First-principles data

With the Bethe-Salpeter equation (on r2SCAN's bands), we obtain for K2PtCl6-type rubidium hexachlorotellurate(IV) a S$_1$ exciton binding energy (BSE) of 0.836 eV, an energy offset ΔE of the lowest optically bright exciton from the lowest singlet state of 0.000 meV, a total oscillator strength of the first bright excitonic transition of 1.48 per nm³, a lowest bright exciton oscillator strength for optimally polarised light of 1.5 per nm³ and a ΔE$_{ST}$ of 1056.8 meV.

Calculations on Hg$_2$Zn$_2$S$_3$O$_{12}$ (C2/c) with r2SCAN yield a density ρ of 4.81 g/cm3, an energy above the convex hull of competing phases of 38 meV/atom and a cohesive energy of 3.80 eV atom⁻¹.

Calculations on Rb$_3$BP$_2$ (C2/c) with r2SCAN+rVV10 yield a magnetization M of 0.00 μB per atom.

With r2SCAN, we obtain for InCu$_3$Pd$_4$ (P4/mmm) a line resistivity at 8 nm linewidth and 300 K (square cross-section, r2SCAN) of 16.8 uOhm cm.

With PBEsol, we obtain for YLa$_5$F$_{18}$ (C2) an enthalpy of formation of -4.15 eV atom⁻¹.

With DD-r2SCANH with spin-orbit coupling, we obtain for KNa$_2$I$_3$O$_9$ (P3c1) a calculated band gap E$_g$ of 5.25 eV.

With HSE06, we obtain for Re$_6$Ba$_{16}$O$_{37}$ (C2/m) a calculated smallest valence-to-conduction band separation at the same k-point of 2.58 eV.

Calculations on NOClF$_4$ (I4cm) with HSE06+D3 yield a magnetization M of 0.00 μB per atom.

With PET-OMAD, quasi-harmonic to first order, on a structure that the potential relaxed and DFT didn't, we obtain for Rh$_6$MgSc$_4$Ge$_6$ (Im-3m) a MLIP-predicted CLTE at T = 300 K, averaged over the three axes of 10.8 ppm/K, an average coefficient of linear thermal expansion between 300 and 1000 K from a machine-learned interatomic potential of 11.3 ppm/K, an average Grüneisen parameter at 300 K from a machine-learning potential of 1.63, a thermal pressure coefficient αK_T at 300 K (MLIP) of 3.89 MPa/K, an a-axis CTE at 300 K (MLIP) of 10.8 ppm/K and a linear thermal expansion coefficient along the b axis at 300 K from a machine-learned potential of 10.8 ppm/K.

Calculations on Sr2YSbO6 (R-3) with G0W0 with spin-orbit coupling yield a calculated band gap E$_g$ of 6.47 eV.

Calculations on 1T-Sc$_2$CCl$_2$ with HSE06 yield a calculated smallest valence-to-conduction band separation at the same k-point of 2.01 eV.

Calculations on HgBi$_4$S$_2$I$_2$ (C2/m) with r2SCAN+D4 yield a magnetization M of 0.00 μB per atom.

With r2SCAN, we obtain for SrSbSeF (C2/m) (wavelength: 1378, thickness: 10) a R(1378 nm) of 56 %, a localized surface plasmon resonance quality factor −ε$_1$/ε$_2$ at 1378 nm of 0.00, a CIELAB L* of 68, a red–green coordinate a* of 18, a colour coordinate b* of 10 and a CIELAB chroma C*$_{ab}$ of 21.

With r2SCAN+rVV10, we obtain for Be$_2$K$_2$O$_3$ (I2$_1$3) a magnetization M of 0.00 μB per atom.

With r2SCAN, we obtain for NiLi$_2$H$_2$ (I4/mmm) (remark: the magnetic order is undecided) a maximum magnetic moment on an individual atom of 0.25 μ_B, a saturation magnetic polarisation J$_s$ of 0.03 T, an absolute DOS spin polarization at E$_F$ of 8 % and an E(lowest non-FM order) − E(FM) of 1 meV per magnetic atom.

With HSE06, we obtain for dipotassium magnesium dicarbonate (K$_2$Mg(CO$_3$)$_2$) (R-3m) a calculated band gap E$_g$ of 6.18 eV.

With r2SCAN, we obtain for Pt13In9 (C2/m) an energy width of the hyperbolic regime of 0.00 eV, a CIELAB chroma C*$_{ab}$ of 8, a CIELAB L* of 79, a red–green coordinate a* of 1, a colour coordinate b* of 8 and a minimum plasma energy over polarizations of 2.81 eV.

With r2SCAN, we obtain for lithium aluminum molybdate (LiAlMo$_2$O$_8$) (P-3m1) a calculated band gap E$_g$ of 4.19 eV.

With r2SCAN, we obtain for UAl$_2$O$_6$ (P-31m) a calculated band gap E$_g$ of 1.60 eV.

With HSE06, we obtain for Rb$_{2}$CuScBr$_{6}$ (Fm-3m) a calculated smallest valence-to-conduction band separation at the same k-point of 3.60 eV.

Experimentally, FeF3 (R-3c) has a density of 3.52 g/cm³ (D0_12). Calculations on rhombohedral ferric fluoride with r2SCAN+U yield a density ρ of 3.65 g/cm3 and an energy above the convex hull of competing phases of -275 meV/atom.

With r2SCAN+rVV10, we obtain for ScSCl (Pmmn) an enthalpy of formation of -2.35 eV atom⁻¹.

Calculations on NbTiO$_3$N (P-1) with r2SCAN yield an ε$_∞$ (r2SCAN) of 8.15.

Calculations on PtNa (P6$_3$/mmc) with r2SCAN+rVV10 yield an enthalpy of formation of 0.10 eV atom⁻¹.

Calculations on BaHfSe3 (Pnma) with r2SCAN+rVV10 yield a volume per atom of 27.6 A^3/atom.

With r2SCAN, we obtain for TlBi(IO3)4 (P21212) a clamped-ion dielectric permittivity ε(∞) of 4.76.

Calculations on hexagonal dilithium peroxide with a calculation of effective masses (r2SCAN on HSE06's structure, without spin-orbit coupling) yield a smallest principal effective mass of holes of 3.19 m₀, a hole effective mass in the heaviest direction of 4.35 m₀, a vertical energy spacing from the valence band edge to the next band below of 0.16 eV, a smallest vertical gap to the next band up among states near the conduction band edge of 2.34 eV and a minimum energy spacing between the highest and second-highest valence bands near the band edge of 0.00 eV.

With r2SCAN, we obtain for YTiB4 (P6/mmm) a magnetization M of 0.00 μB per atom.

With PBEsol, for the best-conducting or the mean polarisation, we obtain for Ir$_2$SrGe$_2$ (I4/mmm) (wavelength: 532, thickness: 10) (remark: above a zero of ε1 at 1.83 eV that is too damped to count) a lowest plasmon energy for the most conductive or the average polarisation of 14.91 eV.

With r2SCAN, we obtain for Sn$_4$IrHf (P4/nbm) an energy width of the hyperbolic regime of 0.00 eV, a CIELAB chroma C*$_{ab}$ of 2, a CIELAB L* of 76, a red–green coordinate a* of -1, a colour coordinate b* of 1 and a minimum plasma energy over polarizations of 2.97 eV.

Calculations on niobium dioxychloride (NbO$_2$Cl) (P2$_1$/m) with derived from a calculation of effective masses (r2SCAN on HSE06+D3's structure, without spin-orbit coupling) yield an average in-plane electron effective mass (r2SCAN) of 0.55 m₀.

Calculations on Tl$_2$LaCa (Fm-3m) with PBE yield a density ρ of 7.90 g/cm3, an energy above the convex hull of competing phases of -6 meV/atom, a cohesive energy of 2.98 eV atom⁻¹ and a DOS at the Fermi level of 0.90 per eV per atom.